DFT results

We ran BEEF-vdW on a neutral oxygen interstitial defect in tetragonal CuAu2Ta in P4/mmm (32-atom supercell, referenced to the pure elements) (remark: doubtful: it includes the strain energy of another functional's geometry) and found that its formation energy is -1.38 eV.

When a neutral Hg-on-Zn antisite (site 1 of 2) in Hg3Zn2S5 in Cm (30-atom cell, from the pure elements) is calculated with MACE-MPA-0 (machine-learned potential), the formation energy is 1.19 eV.

We ran DFT (PBEsol) on a neutral lithium interstitial defect in trigonal GaNiTlF6 in P312 (27-atom supercell, referenced to the pure elements) and found that its formation energy is -1.80 eV.

When a neutral gallium vacancy (site 6 of 6) in triclinic Ga6P2AsSb3 in P1 (24-atom supercell, referenced to the pure elements) is calculated with DFT (r2SCAN) (remark: doubtful), the formation energy is 2.51 eV.

When a neutral germanium vacancy (site 5 of 7) in monoclinic Ge7S3Se4 in Cm (42-atom supercell, referenced to the pure elements) is calculated with optB88-vdW (remark: doubtful: it includes the strain energy of another functional's geometry), the formation energy is 0.65 eV.

When a neutral iron antisite on the hafnium site (8-fold site) in tetragonal Zn3FeHf4 in P4/mmm (32-atom supercell, referenced to the pure elements) is calculated with DFT (PBEsol) (remark: doubtful), the formation energy is 1.17 eV.

We ran PET-MAD-S 1.6 (machine-learned potential) on a neutral zirconium vacancy (site 1 of 2) in orthorhombic SnZr2 in Pnma (24-atom cell, Zr-rich growth conditions) and found that its formation energy is 2.37 eV.

We ran PET-OMat-S (machine-learned potential) on a neutral Mo vacancy (next to 6 N) in TiMo3C2N2 in P-6m2 (32-atom cell, from the pure elements) and found that its formation energy is 2.56 eV.